Simulation summary

We ran PBE force theorem, mean field on La2Mn2Si2C (C2/m) (transition: Néel) and found that its Néel temperature in the mean-field approximation (force theorem) is 638 K.

We ran PBE force theorem, mean field on FeTcF7 (P-1) (transition: Néel) and found that its Néel temperature in the mean-field approximation (force theorem) is 674 K.

When MoClF2 (I41/amd) (transition: Néel) is calculated with PBE force theorem, mean field, the Néel temperature in the mean-field approximation (force theorem) is 408 K.

We ran PBE force theorem, mean field on Mn5P2Se2 (Pccm) (transition: Néel) and found that its Néel temperature in the mean-field approximation (force theorem) is 1413 K.